Calculated properties

hydroxylated α-cristobalite SiO2(101) (single silanols, 4.9 OH/nm²), C atom (in a molecule with no bond to the surface; bonded to H and 2 C; one of 5 alike) of intact adsorbed SiPh(OMe)3, 0.61 nm⁻² coverage / r2SCAN ΔSCF on r2SCAN+rVV10 geometries (remark: not checked against measurements) / core-level C 1s binding-energy shift (relative to C bonded to H and 2 C in gaseous SiPh(OMe)3, a mean over 5 such atoms): 0.82 eV / initial-state part of the C 1s shift (relative to C bonded to H and 2 C in gaseous SiPh(OMe)3, a mean over 5 such atoms): 1.25 eV / final-state (screening) part of the C 1s shift (relative to C bonded to H and 2 C in gaseous SiPh(OMe)3, a mean over 5 such atoms): -0.43 eV
Si(100)-(2×1), with one F on each dimer atom, C atom (bonded to 3 H and N; C-N 1.47 Å; one of 3 alike) of intact adsorbed HfCp(NMe2)3, coverage 0.85 per nm² / r2SCAN ΔSCF on r2SCAN+rVV10 geometries (remark: not checked against measurements; partly dissociated, with a bond stretched by over 18%; at best metastable, as a reacted form is lower) / C 1s core-level shift relative to C bonded to 3 H and one N in gas-phase CpHf(NMe2)3: 0.56 eV / initial-state term of the carbon 1s core-level shift (CLS), taking carbon bonded to 3 H and N in an isolated (C₅H₅)Hf[N(CH₃)₂]₃ molecule as zero: 2.10 eV / final-state term of ΔE_B(C 1s) relative to C bonded to 3 H and N in gaseous Hf(C5H5)(NMe2)3: -1.54 eV
4H-SiC with SiO2 films on its polar faces (model 3), C atom (bonded to 3 Si at 1.87 to 2.00 Å and 1 P at 1.90 Å; bonded to the added P; 1.3 Å into the 4H-SiC from the interface at the Si face (0001) of 4H-SiC) at a Si dangling bond (backed by three C) with P in place of the Si (charge 0; 0.5 Å into the 4H-SiC from the interface at the Si face (0001) of 4H-SiC) in a stack / HSE06 ΔSCF (remark: atoms' shifts narrowly missed their lab check; one small model of the interface) / XPS binding-energy shift of C 1s from the same atom's defect-free value: 0.33 eV
monoclinic HfO2(-111) hydroxylated to 2.3 bridged and 2.3 terminal OH groups/nm², C atom (bonded to 3 H and Si; one of 6 alike) of intact adsorbed SiMe3(NHSiMe3), 0.76 nm⁻² coverage / PBEsol ΔSCF on r2SCAN+rVV10 geometries (remark: not checked against measurements) / core-level C 1s binding-energy shift (relative to C bonded to 3 H and Si in gaseous SiMe3(NHSiMe3)): -0.33 eV
Ru(0001) surface with a monolayer of hydrogen adsorbed at fcc hollow sites, C atom (in a molecule with no bond to the surface; bonded to 3 H and Si; one of 3 alike) of intact adsorbed SiMe3(NEt2), 0.99 nm⁻² coverage / PBEsol ΔSCF on r2SCAN+rVV10 geometries (remark: not checked against measurements; at best metastable, as a reacted form is lower; the hole is probably overscreened in this small cell; a charge-transfer final state, so the main line may lie higher) / core-level C 1s binding-energy shift (relative to C bonded to 3 H and Si in gaseous SiMe3(NEt2), after adding the adsorbate-free surface's work function): -0.15 eV
hydroxylated α-Al2O3(1-102), with 4.1 terminal OH and 4.1 bridging OH per nm², C atom (in C2H6Al; bonded to 3 H and Al) of reacted AlMe3 (split into C2H6Al (on Al and O) and CH3 (on Al)), coverage 0.82 per nm² / r2SCAN ΔSCF on r2SCAN+rVV10 geometries (remark: not checked against measurements; other products may be lower) / C 1s XPS chemical shift vs. gas-phase Al(CH3)3 (its C bonded to 3 H and Al): -1.00 eV / C 1s core-level shift in the initial-state approximation, referenced to C bonded to 3 H and Al in gaseous Al(CH3)3: -0.11 eV / final-state effect on the carbon 1s binding-energy shift relative to carbon bonded to 3 H and Al in gas-phase TMA: -0.89 eV
clean Cu(111) surface, C atom (bonded to 2 H, C and P) of intact adsorbed BuPO3H2, 0.67 nm⁻² coverage / PBEsol ΔSCF on r2SCAN+rVV10 geometries (remark: not checked against measurements) / core-level C 1s binding-energy shift (relative to C bonded to 2 H, C and P in gaseous BuPO3H2, after adding the adsorbate-free surface's work function): -0.94 eV